Simulation summary

PBE run on Heusler MgNi2In (space group Fm-3m), -0.75% biaxial strain in the (001) plane finished: total density of states (TDOS) at EF = 0.599 states/eV per atom, mean Fermi speed = 5.884 10⁵ m/s, energy relative to the unstrained structure = 0.286 meV per atom, direction-averaged in-plane stress σip (positive for tension) = -0.418 GPa
PBEsol run on ReWTe4 (space group No. 187), pressure: 3 GPa (remark: doubtful: the k-mesh, or the interpolation on it, may be too coarse) finished: total density of states (TDOS) at EF = 0.670 states/eV per atom
PBEsol run on ordered Hf0.5Zr0.5Se2 (space group No. 166), ε_biax = -1% in the (0001) plane finished: total density of states (TDOS) at EF = 0.381 states/eV per atom, energy relative to the unstrained structure = 3.358 meV per atom, direction-averaged in-plane stress σip (positive for tension) = -2.459 GPa
r2SCAN+rVV10 run on TiMoS4 (space group P-6m2), at 2 GPa finished: total density of states (TDOS) at EF = 0.206 states/eV per atom
LDA (VWN) run on WTaCN (space group No. 156) finished: total density of states (TDOS) at EF = 0.194 states/eV per atom
PBE run on ZnCuO2 (space group No. 156) finished: total density of states (TDOS) at EF = 0.687 states/eV per atom, largest atomic spin magnetic moment = 0.449 μ_B
PBE run on InHgCs2F6 (space group No. 225), pressure: 3 GPa finished: total density of states (TDOS) at EF = 0.234 states/eV per atom
LDA (VWN) run on NbYC2 (space group No. 166) finished: total density of states (TDOS) at EF = 0.175 states/eV per atom, mean Fermi speed = 5.088 10⁵ m/s
PBEsol run on ordered HgTe0.5S0.5 (space group No. 166) finished: total density of states (TDOS) at EF = 0.542 states/eV per atom, mean Fermi speed = 7.514 10⁵ m/s
PBE run on MoGeSi (space group No. 107) finished: total density of states (TDOS) at EF = 0.112 states/eV per atom
r2SCAN run on Fe3Pt2 (space group No. 71) finished: total density of states (TDOS) at EF = 0.676 states/eV per atom, spin polarisation near the Fermi level = -60.92 %, largest atomic spin magnetic moment = 3.205 μ_B
PBEsol run on PbSiGe2 (space group No. 156) finished: total density of states (TDOS) at EF = 0.231 states/eV per atom, mean Fermi speed = 4.350 10⁵ m/s